According to r2SCAN+rVV10, tetragonal Ni5GeSe2 [I4/mmm, no. 139] has a largest magnetic moment from the spin density integrated over an atomic sphere of 0.27 μ_B.